Simulation summary

## ZnMnO2 (P3m1)
r²SCAN results
magnetic moment per atom: 0.00 μ_B/atom

## Li2Mg5S6 (P4_2/nmc)
r²SCAN results
magnetic moment per atom: 0.00 μ_B/atom